Simulation summary

When the intermediate in the aqueous cleavage of the W-N bond of WO2(OH)-NHWO2OH (a cluster model of the oxidised surface of a nitride of W) by HF (3 further explicit waters, etchant at 1 mol/L, a path on which the metal first binds the new group; at this point: with the bond whole and a new group other than water on the metal) is calculated with ωB97M-V/SMD//B3LYP-D4, the W-N Wiberg bond order (bond to the leaving group) is 0.26, the intrinsic atomic orbital charge on the central W is 2.05 e, the intrinsic atomic orbital charge on the leaving N is -0.95 e and the W-F Wiberg bond order (new bond) is 0.13.